Simulation summary

| compound | system | functional | remark | nuclear quadrupole coupling constant C_Q of ¹⁷O [MHz] |
|---|---|---|---|---|
| non-crystalline InGaZnO4 formed by cooling at 270 kelvin per picosecond | O atom (bonded to 1 In, 1 Ga and 2 Zn at 1.95 to 2.23 Å), defect-free, quenched sample 4 | LAK on r2SCAN geometries | such values missed their lab check; a learned potential made the glass | 2.36 |